DFT results

At the RPA@PBEsol level, Ni3Cu2Pt (C2/m) (remark: doubtful: it includes the strain energy of another functional's geometry) shows an energy of mixing from NiPt and NiCu in the R-3m structure of -23.11 meV/atom.